{"compound": "amorphous In-Ga-O with In:Ga = 3:1", "system": "O atom (bonded to 2 In and 2 Ga at 1.89 to 2.27 Å), defect-free quenched configuration #7", "method": "HSE06 on r2SCAN geometries", "remark": "such values missed their lab check; a learned potential made the glass", "¹⁷O NMR quadrupolar coupling parameter C_Q [MHz]": -2.36}
{"compound": "amorphous In-Ga oxide (In:Ga = 1:2)", "system": "O atom (bonded to 3 Ga; 2.90 Å from the defect) at an O vacancy (charge 0; the missing O was bonded to 3 Ga; nearest metals Ga at 1.6 Å, Ga at 1.7 Å, Ga at 2.3 Å, Ga at 2.9 Å and Ga at 3.1 Å)", "method": "LAK on r2SCAN geometries", "remark": "such values missed their lab check; a learned potential made the glass", "¹⁷O NMR quadrupolar coupling parameter C_Q [MHz]": 5.13}
{"compound": "amorphous phase of In-Ga-Zn-O with 1:1:4 cation stoichiometry", "system": "O atom (bonded to 1 In and 3 Zn; to 2 In and 2 Zn without the defect; 2.72 Å from the defect) at an O vacancy (charge +2; the missing O was bonded to 4 Zn; nearest metals Zn at 1.9 Å, Zn at 2.0 Å, Zn at 2.2 Å, Zn at 2.5 Å and Zn at 3.4 Å)", "method": "HSE06 on r2SCAN geometries", "remark": "such values missed their lab check; a learned potential made the glass; includes a lasting rearrangement of the glass", "¹⁷O NMR quadrupolar coupling parameter C_Q [MHz]": 3.13}
{"compound": "Ga₂O₃ with an amorphous structure", "system": "O atom (bonded to 4 Ga; to 3 Ga without the defect; 3.95 Å from the defect) at interstitial H (charge +1; as a hydroxyl; nearest metals Ga at 2.3 Å, Ga at 2.4 Å, Ga at 2.4 Å, Ga at 2.5 Å and Ga at 2.9 Å)", "method": "HSE06 on r2SCAN geometries", "remark": "such values missed their lab check; a learned potential made the glass", "¹⁷O NMR quadrupolar coupling parameter C_Q [MHz]": 1.95}
{"compound": "amorphous In-Ga-Zn oxide (In:Ga:Zn = 3:1:1)", "system": "O atom (bonded to 1 In, 1 Ga and 1 Zn; 2.96 Å from the defect) at an O vacancy (charge +2; the missing O was bonded to 1 In, 1 Ga and 1 Zn; nearest metals In at 2.1 Å, Ga at 2.1 Å, Zn at 2.4 Å, In at 3.2 Å and Ga at 3.3 Å)", "method": "HSE06 on r2SCAN geometries", "remark": "such values missed their lab check; a learned potential made the glass", "¹⁷O NMR quadrupolar coupling parameter C_Q [MHz]": -3.48}
{"compound": "amorphous phase of In-Ga-Zn-O with 2:3:1 cation stoichiometry", "system": "O atom (bonded to 2 Ga and 1 Zn at 1.82 to 2.09 Å), defect-free quenched configuration #5", "method": "DFT-r2SCAN", "remark": "such values missed their lab check; a learned potential made the glass", "¹⁷O NMR quadrupolar coupling parameter C_Q [MHz]": 4.82, "electric field gradient asymmetry parameter": 0.58}
{"compound": "amorphous In-Ga-O with In:Ga = 2:1", "system": "O atom (bonded to 4 In; 3.85 Å from the defect) at interstitial H (charge -1; as H on metal; nearest metals In at 1.8 Å, In at 2.0 Å, In at 2.1 Å, Ga at 3.2 Å and In at 3.5 Å)", "method": "HSE06 on r2SCAN geometries", "remark": "such values missed their lab check; a learned potential made the glass; usually not the lowest form at this charge", "¹⁷O NMR quadrupolar coupling parameter C_Q [MHz]": 2.57}
{"compound": "amorphous In-Ga-O with In:Ga = 1:5", "system": "O atom (bonded to 4 Ga; 3.62 Å from the defect) at interstitial H (charge +1; as a hydroxyl; nearest metals Ga at 2.3 Å, Ga at 2.5 Å, Ga at 2.6 Å, Ga at 2.7 Å and Ga at 2.9 Å)", "method": "HSE06 on r2SCAN geometries", "remark": "such values missed their lab check; a learned potential made the glass", "¹⁷O NMR quadrupolar coupling parameter C_Q [MHz]": -2.70}
{"compound": "amorphous In-Ga-Zn oxide (In:Ga:Zn = 1:4:1)", "system": "O atom (bonded to 2 Ga and 1 Zn; 3.97 Å from the defect) at interstitial H (charge +1; as a hydroxyl; nearest metals Ga at 2.3 Å, Zn at 2.4 Å, Zn at 2.4 Å, Ga at 2.7 Å and Ga at 3.0 Å)", "method": "DFT-r2SCAN", "remark": "such values missed their lab check; a learned potential made the glass; the sign means little, as η is near 1", "¹⁷O NMR quadrupolar coupling parameter C_Q [MHz]": 3.54, "electric field gradient asymmetry parameter": 0.91}
{"compound": "amorphous Ga-Zn-O with Ga:Zn = 5:1", "system": "O atom (bonded to 3 Ga; to 3 Ga and 1 Zn without the defect; 2.77 Å from the defect) at an O vacancy with one H 3.9 Å away (charge +1; as H on metal; the missing O was bonded to 3 Ga; the metals nearest to the vacant site are Ga at 1.8 Å, Ga at 2.1 Å, Ga at 2.4 Å, Ga at 2.9 Å and Ga at 3.2 Å)", "method": "HSE06 on r2SCAN geometries", "remark": "such values missed their lab check; a learned potential made the glass", "¹⁷O NMR quadrupolar coupling parameter C_Q [MHz]": 4.27}
{"compound": "amorphous Ga-Zn oxide (Ga:Zn = 2:1)", "system": "O atom (bonded to 3 Ga and 1 Zn at 1.85 to 2.40 Å), defect-free, quenched sample 3", "method": "HSE06 on r2SCAN geometries", "remark": "such values missed their lab check; a learned potential made the glass", "¹⁷O NMR quadrupolar coupling parameter C_Q [MHz]": 3.73}
{"compound": "amorphous phase of In-Ga-Zn-O with 1:1:2 cation stoichiometry", "system": "O atom (bonded to 3 In and 1 Zn at 1.96 to 2.25 Å), defect-free quenched configuration #8", "method": "HSE06 on r2SCAN geometries", "remark": "such values missed their lab check; a learned potential made the glass; the sign means little, as η is near 1", "¹⁷O NMR quadrupolar coupling parameter C_Q [MHz]": -1.43}